Simulation summary

unpassivated InP(110) surface, reaction MeOH → OMe* + H* (dissociative adsorption), 1.47 nm² simulation cell by HSE06-D3(BJ)//r²SCAN+rVV10 (remark: r2SCAN+rVV10 missed its lab check on barriers) → energy barrier measured from the adsorbed state 1.55 eV, apparent activation energy (TS relative to the separated reactants) 0.57 eV, reverse barrier height Eb,rev 0.98 eV
Si(110), with one H on each top Si atom, etch step (*Si)(*SiH)SiF2 + HF(g) + NH3(g) → (*Si)SiF3 + *SiH2 + NH3(g) (HF breaking the Si-Si chain bond, with NH3 as the proton's relay; once the site has reacted with 1 HF), 1.25 nm² cell by HSE06-D3(BJ)//r²SCAN+rVV10 (remark: r2SCAN+rVV10 missed its lab check on barriers) → activation energy Ea with respect to the adsorbed reactant state 0.94 eV
hydroxylated α-cristobalite SiO2(101) (4.9 OH/nm², single silanols), etch step (*O)2SiCl2 + Cl2(g) → (*O)SiCl3 + *OCl (Cl2 breaking the Si-O back bond; once the site has reacted with 1 HCl), lateral cell size: 1.63 nm² by HSE06-D3(BJ)//r²SCAN+rVV10 with a ωB97M-V cluster correction (remark: r2SCAN+rVV10 missed its lab check on barriers; a lower path may exist) → activation energy Ea with respect to the adsorbed reactant state 3.42 eV, E(TS) − E(separated reactants) 3.08 eV, back-reaction barrier 1.79 eV, ΔE‡_overall (maximum of Ej − Ei with state j after state i) 3.42 eV
a-Si:H (10% H, H12Si108 cell), reaction Si-H + H2S → Si-SH + H2 of one molecule with one Si-H bond, d(Si–H) = 1.5 Å, site selected for a low-lying TS, Si attacked (1 H + 3 Si), H leaving (bonded to 1 Si) by PBE0-D3(BJ) on r²SCAN+rVV10 geometries (remark: barely checked against measurements; a learned potential made the glass; other bonds change too; probably about 0.2 eV too low, to judge by coupled cluster on molecules; the highest of 3 saddles; includes the molecule's move from another atom, where it may react more easily; a higher saddle may lie on the way; the gap nearly closes, so one determinant may be unreliable) → E_act with respect to the molecule's most favorable state next to the bond 1.22 eV
bare monoclinic ZrO2(-111), ligand transfer O* + BBr3 → O-BBr2* + Br*, which hands Br to a top Zr atom (originally bonded to 6 O), 1.33 nm² cell by r²SCAN+rVV10 (remark: not checked against measurements; a higher saddle may lie on the way; the ligand ends on another atom; the saddle covers only a later part of the step) → energy barrier from the adsorbed state 0.03 eV, energy of the transition state relative to the isolated reactants -3.10 eV
Ge(111) whose top-layer Ge atoms each carry one H, etch step (*Ge)3Ge(OCH3) + HF(g) → (*Ge)2GeF(OCH3) + *GeH (HF breaking the Ge-Ge back bond), in-plane supercell area: 1.25 nm2 by rev-vdW-DF2//r²SCAN+rVV10 (remark: r2SCAN+rVV10 missed its lab check on barriers) → energy barrier from the adsorbed state 2.09 eV, energy of the transition state relative to the isolated reactants 1.55 eV, transition-state energy relative to the final state, ETS − EFS 1.16 eV
amorphous InGaZnO4 with a surface OH density of 6.9 nm⁻², reaction O-H* + ZrCp(NMe2)3 → O-Zr(C5H5)(NMe2)2* + HNMe2 (first ligand exchange), computational cell spanning 1.16 nm^2 by HSE06-D3(BJ)//r²SCAN+rVV10 (remark: r2SCAN+rVV10 missed its lab check on barriers; a barrierless path may exist; a higher saddle may lie on the way; one patch of a glass that a learned potential made) → reaction barrier with respect to the adsorbed initial state 1.22 eV, ΔE‡ relative to separated reactants -1.33 eV, backward activation energy from the adsorbed product complex 0.70 eV, maximum rise in energy from any state to a later one on the full reaction and desorption profile 1.22 eV
otherwise bare Si0.5Ge0.5(001)-2×1 surface, biaxially strained by −2.0% to match the in-plane lattice of Si, reaction BCl2* → BCl* + Cl* (decomposition of an adsorbed fragment; the group's Cl moves to a surface Si atom that is two bonds from its site, and its B atom bonds to a surface Ge atom that is two bonds from its site) at the two atoms of one dimer (Si-BCl2 and Si-Cl), 2.36 nm² simulation cell by r²SCAN+rVV10 (remark: this method missed its lab check on barriers; a state with two lone dangling bonds may have a lower, spin-polarized form; may be too high, as neighbouring dimers tilt alike at a saddle; one random arrangement of the alloy; the saddle covers only part of the step) → activation energy Ea 0.76 eV
otherwise uncovered (10-10) surface of InN, reaction Ga(CH3)2* + H* → GaCH3* + CH4(g) (elimination from an adsorbed fragment; the group's CH3 leaves with the other site's H) at two bonded surface atoms (In-H and N-Ga(CH3)2), 1.61 nm² simulation cell by r²SCAN+rVV10 (remark: not checked against measurements; a carrier lies partly on the slab's underside; the surface rearranged as it relaxed) → activation energy Ea 1.79 eV, backward barrier from the adsorbed products 1.64 eV
pristine β-Si3N4(0001), etch step Br2(g) → Br (on 1 N and 1 Si) + Br (on 1 Si) (Br2 breaking its Br-Br bond), lateral cell size: 1.50 nm² by rev-vdW-DF2//r²SCAN+rVV10 (remark: not checked against measurements; a lower path may exist; the surface is metastable, as it has a lower form) → activation energy Ea with respect to the adsorbed reactant state 0.55 eV, E(TS) − E(separated reactants) -0.91 eV, back-reaction barrier 0.81 eV
hydroxylated α-phase Al2O3(0001) at 15.3 bridging OH per nm², reaction O-H* + Al2Me6 → O-Al2Me5* + CH4 (first ligand exchange), computational cell spanning 1.37 nm^2 by r²SCAN+rVV10 (remark: this method missed its lab check on barriers; a lower path may exist) → reaction barrier with respect to the adsorbed initial state 0.81 eV, ΔE‡ relative to separated reactants -0.27 eV, backward activation energy from the adsorbed product complex 2.20 eV, maximum rise in energy from any state to a later one on the full reaction and desorption profile 0.81 eV